Q: What does PBEsol give for Pt migration by the vacancy mechanism in Nb (space group Im-3m) (path: the lowest for long-range travel, on Nb's site, paired with a vacancy of Nb) (remark: this method makes the host too soft in shear; an unconfirmed saddle; this method missed its lab check)?
A: The rate of change of the diffusion barrier with equibiaxial tensile strain in the (110) plane, lowest value over orientations is -49 meV/%, the maximum ∂E$_m$/∂ε$_{biax}$ over orientations, (110) plane, tensile strain positive is 40 meV/% and the strain derivative of the migration barrier for uniaxial stress along [100] (tensile strain positive) is -3 meV/%.